| compound | symmetry | functional | static refractive index n(0) | electronic part of the relative permittivity (ε_el) | real refractive index (589 nm) | birefringence Δn at long wavelengths | birefringence Δn at 589 nm | direct absorption edge (α = 1 μm⁻¹) [eV] |
|---|---|---|---|---|---|---|---|---|
| BaTa2S6 | C2/m | r2SCAN+rVV10 shifted to the HSE06 gap | 2.71 | 7.34 | 3.27 | 0.179 | 0.515 | 2.11 |
| KYTeSe | R3m | r2SCAN+rVV10 shifted to the HSE06 gap | 2.39 | 5.69 | 2.60 | 0.143 | 0.241 | 3.05 |